Simulation summary

crystal & method & 298 K reaction enthalpy [kJ mol⁻¹] \\
\hline
gas-phase protolysis MgCp2 + HI → MgCpI + CpH & CCSD(T)//ωB97X-D3(BJ) & -38.4 \\